crystal	space group	system	functional	result
NbMoVCrC2	P4mm	-	PBEsol+DMFT	largest paramagnetic-state d-shell local moment at long times 0.208 μB; highest instantaneous on-site magnetic moment of the d electrons 1.926 μB; quasiparticle mass enhancement 1.173
TaFeIr2 intermetallic	I-4m2	on the lattice of CrFeIr2	PBEsol+DMFT	largest paramagnetic-state d-shell local moment at long times 0.830 μB; highest instantaneous on-site magnetic moment of the d electrons 1.987 μB; quasiparticle mass enhancement 1.615
MnV2 intermetallic	I4_1/amd	-	PBEsol+DMFT	largest paramagnetic-state d-shell local moment at long times 2.681 μB; highest instantaneous on-site magnetic moment of the d electrons 3.172 μB
NbRh2Al3 intermetallic	P4/mmm	-	PBEsol+DMFT	largest paramagnetic-state d-shell local moment at long times 0.047 μB; highest instantaneous on-site magnetic moment of the d electrons 1.711 μB; quasiparticle mass enhancement 1.088
Ni3AgAu2In6 intermetallic	R-3	+1.5% biaxial strain in the (0001) plane	PBEsol+DMFT	largest paramagnetic-state d-shell local moment at long times 0.043 μB; highest instantaneous on-site magnetic moment of the d electrons 0.959 μB; quasiparticle mass enhancement 1.125
TaNi2 intermetallic	Fd-3m	-	PBEsol+DMFT	largest paramagnetic-state d-shell local moment at long times 0.101 μB; highest instantaneous on-site magnetic moment of the d electrons 1.060 μB; quasiparticle mass enhancement 1.202
Pt3Rh intermetallic	Pm-3m	-	PBEsol+DMFT	largest paramagnetic-state d-shell local moment at long times 0.251 μB; highest instantaneous on-site magnetic moment of the d electrons 1.297 μB; quasiparticle mass enhancement 1.100
vanadium sulfide V2S	P4/nmm	-	PBEsol+DMFT	largest paramagnetic-state d-shell local moment at long times 0.209 μB; highest instantaneous on-site magnetic moment of the d electrons 1.862 μB; quasiparticle mass enhancement 1.286
Sr2CoPdN	P4/mmm	-	PBEsol+DMFT	largest paramagnetic-state d-shell local moment at long times 1.541 μB; highest instantaneous on-site magnetic moment of the d electrons 1.931 μB
HfMoS3Te	P3m1	at 3 GPa	PBEsol+DMFT	largest paramagnetic-state d-shell local moment at long times 0.091 μB; highest instantaneous on-site magnetic moment of the d electrons 1.743 μB; quasiparticle mass enhancement 1.019
HfNbC	Fmmm	-	PBEsol+DMFT	largest paramagnetic-state d-shell local moment at long times 0.043 μB; highest instantaneous on-site magnetic moment of the d electrons 1.684 μB; quasiparticle mass enhancement 1.042
VOsPt2 intermetallic	P4/mmm	-	PBEsol+DMFT	largest paramagnetic-state d-shell local moment at long times 0.410 μB; highest instantaneous on-site magnetic moment of the d electrons 1.868 μB; quasiparticle mass enhancement 1.256
Ti2Te	P63/mmc	on the lattice of Pt2Te	PBEsol+DMFT	largest paramagnetic-state d-shell local moment at long times 0.416 μB; highest instantaneous on-site magnetic moment of the d electrons 1.741 μB; quasiparticle mass enhancement 1.380
manganese osmium silicide Mn2OsSi	Pmmm	-1.2% biaxial strain in the (100) plane	PBEsol+DMFT	largest paramagnetic-state d-shell local moment at long times 2.559 μB; highest instantaneous on-site magnetic moment of the d electrons 2.932 μB
loellingite iron diarsenide	-	-	PBEsol+DMFT	largest paramagnetic-state d-shell local moment at long times 0.190 μB; highest instantaneous on-site magnetic moment of the d electrons 1.604 μB
CdCuOS	P4/nmm	+1.5% biaxial strain in the (100) plane, other dimensions held	PBEsol+DMFT	largest paramagnetic-state d-shell local moment at long times 0.720 μB; highest instantaneous on-site magnetic moment of the d electrons 0.882 μB
zirconium molybdenum germanide ZrMoGe4	Cmmm	-	PBEsol+DMFT	largest paramagnetic-state d-shell local moment at long times 0.057 μB; highest instantaneous on-site magnetic moment of the d electrons 1.779 μB; quasiparticle mass enhancement 1.043
NiB	P21/m	-	PBEsol+DMFT	largest paramagnetic-state d-shell local moment at long times 0.052 μB; highest instantaneous on-site magnetic moment of the d electrons 1.055 μB; quasiparticle mass enhancement 1.167
VIr3 intermetallic	Pm-3m	-	PBEsol+DMFT	largest paramagnetic-state d-shell local moment at long times 0.167 μB; highest instantaneous on-site magnetic moment of the d electrons 1.816 μB; quasiparticle mass enhancement 1.092
titanium aluminum carbide Ti5AlC2	P-6m2	-	PBEsol+DMFT	largest paramagnetic-state d-shell local moment at long times 0.161 μB; highest instantaneous on-site magnetic moment of the d electrons 1.691 μB; quasiparticle mass enhancement 1.144
chromium molybdenum osmium silicide CrMo2Os6Si3	Immm	-	PBEsol+DMFT	largest paramagnetic-state d-shell local moment at long times 0.555 μB; highest instantaneous on-site magnetic moment of the d electrons 1.902 μB; quasiparticle mass enhancement 1.145
Mn2NiPt9	P-3m1	+1.6% biaxial strain in the (0001) plane	PBEsol+DMFT	largest paramagnetic-state d-shell local moment at long times 3.930 μB; highest instantaneous on-site magnetic moment of the d electrons 4.040 μB
TaVTi4Ga2 intermetallic	I4/mmm	+2% biaxial strain in the (001) plane, other dimensions held	PBEsol+DMFT	largest paramagnetic-state d-shell local moment at long times 1.497 μB; highest instantaneous on-site magnetic moment of the d electrons 2.312 μB; quasiparticle mass enhancement 1.835
Ti2TaAl3	P2/m	-	PBEsol+DMFT	largest paramagnetic-state d-shell local moment at long times 0.209 μB; highest instantaneous on-site magnetic moment of the d electrons 1.632 μB; quasiparticle mass enhancement 1.170